Calculated properties

r2SCAN meta-GGA run on Mg2ZrCu (I4/mmm) finished: formation energy = -0.09 eV per atom
BLYP run on HfNi2Ru6Sc3 (R3m, no. 160) (remark: doubtful: it includes the strain energy of another functional's geometry) finished: formation energy = -0.45 eV per atom
r2SCAN meta-GGA run on BaGeHgSr (P-43m, no. 215) finished: formation energy = -0.57 eV per atom
DFT (PBEsol) run on In6MgSc (P4/mmm, no. 123) finished: formation energy = -0.19 eV per atom
DFT (PBEsol) run on As3Ga5InN3 (Pmm2, no. 25) finished: formation energy = -0.20 eV per atom
TPSS run on ZrPt2S2Se4 (P-3m1) (remark: doubtful: it includes the strain energy of another functional's geometry) finished: formation energy = -0.75 eV per atom
DFT (PBEsol) run on As7B3Ga3In (R3m, no. 160) finished: formation energy = 0.07 eV per atom
TM run on Ag6SbTa (P4/mmm, no. 123) finished: formation energy = 0.27 eV per atom
r2SCAN meta-GGA run on sodium hydrogen selenide (Cc, no. 9) (remark: doubtful: it relaxed to a cell whose proportions differ from the given one's by over 8%) finished: formation energy = -0.70 eV per atom; vs experiment: NaHSe (II, R-3m): formation enthalpy -116.3 kJ/mol
WC run on As4Ba2CdMg (I-4m2, no. 119) (remark: doubtful: it includes the strain energy of another functional's geometry) finished: formation energy = -0.82 eV per atom
MACE-MPA-0 (machine-learned potential) run on InAl2B2As5 (P1), P1 order with 63% unlike pairs finished: formation energy = -0.04 eV per atom
r2SCAN meta-GGA run on TaZr5 (P-62m, no. 189) finished: formation energy = 0.10 eV per atom
DFT-LDA run on LaSi3 (Pm-3m) finished: formation energy = -0.24 eV per atom
DFT (PBEsol) run on GaSSbZn (R3m, no. 160) finished: formation energy = -0.36 eV per atom
DFT-LDA run on S2SnTe2Zr (P-3m1, no. 164) finished: formation energy = -0.83 eV per atom
HSE06 hybrid DFT run on As2Au2BaPb (P-3m1, no. 164) (remark: doubtful: it includes the strain energy of another functional's geometry) finished: formation energy = -0.56 eV per atom
DFT-LDA run on BaRu3Cu2 (P6/mmm) finished: formation energy = 0.42 eV per atom
DFT (PBEsol) run on Al4Ga3InN8 (R3m, no. 160) finished: formation energy = -0.94 eV per atom
SevenNet-l3i5 (machine-learned potential) run on LaNaO6Zr2 (P4/mmm, no. 123) finished: formation energy = -3.09 eV per atom
DFT (PBEsol) run on Ag2Cl6NaSc (R3, no. 146) finished: formation energy = -1.42 eV per atom
r2SCAN meta-GGA run on HgMgSe4Zn2 (Aem2, no. 39) finished: formation energy = -0.84 eV per atom
DFT (PBEsol) run on Au2MgS4Sn (P-42m, no. 111) finished: formation energy = -0.40 eV per atom
DFT (PBEsol) run on BiS2Sc5Se3Si (Cm, no. 8) finished: formation energy = -1.34 eV per atom
r2SCAN meta-GGA run on As3PRh4Ta4 (Pm, no. 6) finished: formation energy = -0.60 eV per atom